DFT results

Task: estimate the MACE-MPA-0 (machine-learned potential) result for monoclinic Cd2ZnCo2La4 in Pm.
Answer: θ_D from elastic constants 183.1 K

Q: What does SevenNet-0 (machine-learned potential) give for tetragonal InPt4Pd4 in I4/mmm?
A: The θ_D from elastic constants is 217.2 K.

Q: What does PBEsol give for Zr2Pt2GaBi in I-42d?
A: The θ_D from elastic constants is 273.8 K.

Task: estimate the HSE06 result for ZrHf2S in Cmcm.
Answer: θ_D from elastic constants 314.2 K

Q: What does PBEsol give for Sc2Ta3C4 in C2/m?
A: The θ_D from elastic constants is 546.7 K.

Q: What does HSE06 give for rhombohedral PdPt2Sr4 in R-3m?
A: The θ_D from elastic constants is 182.6 K.

Task: estimate the PET-OMat-S (machine-learned potential) result for Ni2Pd4AgBi in P4/mmm.
Answer: θ_D from elastic constants 249.6 K

Q: What does PBEsol give for monoclinic Ag7Au3 in C2/m?
A: The θ_D from elastic constants is 212.4 K.

Q: What does PBEsol give for tetragonal Zn2AuMg in I-4m2?
A: The θ_D from elastic constants is 226.5 K.

Task: estimate the SevenNet-0 (machine-learned potential) result for orthorhombic ordered Mg1.5Zn1.5PdAu2 in Imm2 (remark: doubtful: it relaxed to a cell whose proportions differ from the given one's by over 8%).
Answer: θ_D from elastic constants 132.4 K

Q: What does PBEsol give for monoclinic Ru2Cr in C2/m?
A: The θ_D from elastic constants is 538.3 K.

Q: What does PBEsol give for BeCuGaSe3 in Cm?
A: The θ_D from elastic constants is 318.3 K.